We ran transition-state theory on optB88-vdW//r2SCAN+rVV10 (no better than guessing on published processes) on the initial uptake of tricarbonyl(trimethylenemethane)ruthenium after the inhibitor butanal (100 Pa; a full layer wherever it stays) on clean C54 TiSi2(001) versus amorphous SiO2 with 4.1 OH groups per nm² (10 Pa precursor partial pressure) (remark: r2SCAN+rVV10 missed its lab check on sticking probabilities; first steps on ideal surfaces, not a film's selectivity; one patch of a glass that a learned potential made; the reference surface relaxed to a lower form; the slab has a lower form; this approach missed its lab check on selectivity; uptake on TiSi2(001) is rough) and found that its log₁₀ of the uptake selectivity ratio, TiSi2(001) over SiO2, at 150 °C is -21.8.